Crystal & Symmetry & Case & Functional & Remark & Result \\
\hline
barium-doped tetragonal HfO₂ (space group P42/nmc) with Ba on 3.12% of its cation sites and compensating vacancies on 1.56% of its O sites & - & in-plane lattice fixed to the polar phase's (111) plane at -2% biaxial strain, most stable orientation of this phase, one Hf₃₁BaO₆₃ special quasirandom structure & r2SCAN+rVV10 & the tetragonal cell is distorted, and is tetragonal only on average & volumetric mass density 10.494 g cm⁻³; effective phonon frequency of the polar modes 267 cm⁻¹ \\
Cr-doped wurtzite AlN with Cr on 4.17% of cation sites & - & σ = 0, single SQS configuration, Al₄₆Cr₂N₄₈ & r2SCAN+rVV10 & - & volumetric mass density 3.347 g cm⁻³; effective polar phonon frequency perpendicular to c 672 cm⁻¹; effective polar phonon frequency along c 614 cm⁻¹ \\
amorphous SrTiO3 & - & - & r2SCAN+rVV10 & a learned potential made the glass & mass density (ρm) 4.22 g cm⁻³ \\
polar Pca2₁ phase of ZrO₂ with 12.5 cat.% Sn & - & σ = 0, single SQS configuration, Zr₂₈Sn₄O₆₄ & r2SCAN+rVV10 & - & volumetric mass density 6.196 g cm⁻³; effective phonon frequency of the polar modes 297 cm⁻¹ \\
polar Pca2₁ phase of Hf₀.₅Zr₀.₅O₂ with 6.25 cat.% C & - & σ = 0, single SQS configuration, Hf₁₅Zr₁₅C₂O₆₄ & r2SCAN+rVV10 & - & volumetric mass density 7.885 g cm⁻³; effective phonon frequency of the polar modes 318 cm⁻¹ \\
solid Ga2(tBu)4(CH5N2)2 (CH5N2 has SMILES CN[NH-]) & - & molecular crystal, SG P21/c, 4 f.u./primitive cell & rev-vdW-DF2 & - & mass per unit volume 1.318 g cm⁻³; unique-axis length 12.313 Å \\
wurtzite-type Al₀.₇₅Sc₀.₂₅N containing Zr at 6.25% of cation sites and charge-balancing cation vacancies at 2.08% of cation sites & - & (0001) epitaxial film, +3% biaxial strain, alloy modeled by one Al₃₂Sc₁₂Zr₃N₄₈ SQS & r2SCAN+rVV10 & - & volumetric mass density 3.484 g cm⁻³; effective polar phonon frequency perpendicular to c 571 cm⁻¹; effective polar phonon frequency along c 299 cm⁻¹ \\
polar orthorhombic (Pca21) HfO₂ with La on 6.25% of the cation sites and Ta on 6.25% of the cation sites & - & (001) epitaxial film, 0% biaxial strain, alloy modeled by one Hf₂₈La₂Ta₂O₆₄ SQS & r2SCAN+rVV10 & - & volumetric mass density 10.239 g cm⁻³; effective phonon frequency of the polar modes 295 cm⁻¹ \\
Al–Sc co-doped polar o-phase ZrO₂ (Pca2_1) with Al on 6.25% and Sc on 6.25% of cation sites, compensated by vacancies on 3.12% of O sites & - & σ = 0, single SQS configuration, Zr₂₈Al₂Sc₂O₆₂ & r2SCAN+rVV10 & a more distorted form of the stress-free polar phase is lower & volumetric mass density 5.692 g cm⁻³; effective phonon frequency of the polar modes 261 cm⁻¹ \\
polar Pca2₁ phase of Hf₀.₅Zr₀.₅O₂ with 12.5 cat.% Ce & - & (001) epitaxial film, +2% biaxial strain, alloy modeled by one Hf₁₄Zr₁₄Ce₄O₆₄ SQS & r2SCAN+rVV10 & - & volumetric mass density 7.846 g cm⁻³; effective phonon frequency of the polar modes 271 cm⁻¹ \\
Zn-Ti co-doped wurtzite GaN with 8.33% Zn and 8.33% Ti on the cation sites & - & (0001) epitaxial film, +2% biaxial strain, alloy modeled by one Ga₄₀Zn₄Ti₄N₄₈ SQS & r2SCAN+rVV10 & - & volumetric mass density 5.758 g cm⁻³; effective polar phonon frequency perpendicular to c 513 cm⁻¹; effective polar phonon frequency along c 482 cm⁻¹ \\
solid Mo(dmamp)2(NtBu)2 & - & molecular solid in P-1, primitive cell of 2 formula units, assumed to pack like the corresponding tungsten compound & rev-vdW-DF2 & - & mass per unit volume 1.250 g cm⁻³ \\
YSi & Cmcm & randomly distributed Si vacancies, concentration 12% on the silicon sublattice, 6.2 per 100 sites overall & GGA-PBEsol & - & crystallographic density Dx 4.49 g cm⁻³; volume change relative to the perfect crystal with the same number of lattice sites (uncertainty at least 0.5 percentage points) -0.3 % \\
solid CCl3F3Si (SMILES FC(F)(F)[Si](Cl)(Cl)Cl) & - & molecular crystal, SG C2/m, 2 f.u./primitive cell & rev-vdW-DF2 & - & mass per unit volume 2.017 g cm⁻³; unique-axis length 9.252 Å; lowest optical phonon frequency at Γ 22 cm⁻¹ \\
amorphous solid Hf₂Si & - & formed by rapid cooling of the melt & GGA-PBEsol & not fully relaxed; a learned potential made the glass & density d 11.3 g cm⁻³; volume change from the I4/mcm crystal with as many atoms (uncertain by 0.5 points or more) 3.8 % \\
Zn-Hf co-doped wurtzite GaN with 16.7% Zn and 16.7% Hf on the cation sites & - & (0001) epitaxial film, 0% biaxial strain, alloy modeled by one Ga₃₂Zn₈Hf₈N₄₈ SQS & r2SCAN+rVV10 & - & volumetric mass density 7.006 g cm⁻³; effective polar phonon frequency perpendicular to c 520 cm⁻¹; effective polar phonon frequency along c 449 cm⁻¹ \\
solid Ca(C9H10BN6)2 (C9H10BN6 has SMILES c1cnn([BH-](n2cccn2)n2cccn2)c1) & - & molecular solid in P21/c, primitive cell of 4 formula units, assumed to pack like the corresponding strontium compound & rev-vdW-DF2 & - & mass per unit volume 1.371 g cm⁻³; unique-axis length 14.785 Å \\
aluminum-doped tetragonal Hf₀.₅Zr₀.₅O₂ (space group P42/nmc) with Al on 6.25% of its cation sites and compensating vacancies on 1.56% of its O sites & - & in-plane lattice fixed to the polar phase's (001) plane at -1% biaxial strain, most stable orientation of this phase, one Hf₁₅Zr₁₅Al₂O₆₃ special quasirandom structure & r2SCAN+rVV10 & - & volumetric mass density 8.104 g cm⁻³; effective phonon frequency of the polar modes 181 cm⁻¹ \\
Lu-doped wurtzite AlN with Lu on 4.17% of cation sites & - & σ = 0, single SQS configuration, Al₄₆Lu₂N₄₈ & r2SCAN+rVV10 & - & volumetric mass density 3.697 g cm⁻³; effective polar phonon frequency perpendicular to c 665 cm⁻¹; effective polar phonon frequency along c 605 cm⁻¹ \\
Ca-Zr co-doped wurtzite AlN with 8.33% Ca and 8.33% Zr on the cation sites & - & (0001) epitaxial film, -3% biaxial strain, alloy modeled by one Al₄₀Ca₄Zr₄N₄₈ SQS & r2SCAN+rVV10 & - & volumetric mass density 3.641 g cm⁻³; effective polar phonon frequency perpendicular to c 639 cm⁻¹; effective polar phonon frequency along c 573 cm⁻¹ \\
polar Pca2₁ phase of HfO₂ with 12.5 cat.% Ce & - & (001) epitaxial film, 0% biaxial strain, alloy modeled by one Hf₂₈Ce₄O₆₄ SQS & r2SCAN+rVV10 & - & volumetric mass density 10.006 g cm⁻³; effective phonon frequency of the polar modes 294 cm⁻¹ \\
tetragonal (P42/nmc) Hf0.5Zr0.5O2 with Si on 6.25% of the cation sites & - & clamped to the polar phase's (111) plane at +1% biaxial strain, in its own lowest orientation, one quasi-random Hf15Zr15Si2O64 cell & r2SCAN+rVV10 & the tetragonal cell is distorted, and is tetragonal only on average & volumetric mass density 7.956 g cm⁻³; effective phonon frequency of the polar modes 253 cm⁻¹ \\
polar orthorhombic (Pca21) ZrO2 with Ca on 6.25% of the cation sites and compensating vacancies on 3.12% of the O sites & - & stress-free, one quasi-random Zr30Ca2O62 cell & r2SCAN+rVV10 & the polar phase is strongly distorted & volumetric mass density 5.794 g cm⁻³; effective phonon frequency of the polar modes 257 cm⁻¹ \\
Ta₅₀N₃₂O₁₈, amorphous phase & - & non-spin-polarized DFT & RPBE on rescaled r2SCAN cells & not checked against measurements; a learned potential made the glass & mass density (ρm) 12.74 g cm⁻³ \\